Computed values

* K2NaRhI4Br2 (C2/m): r²SCAN formation energy from the elements -1.3 eV/atom
* beryllium zinc sulfide BeZnS2 (I-42d, no. 122): r²SCAN cell volume per atom 17 A^3/atom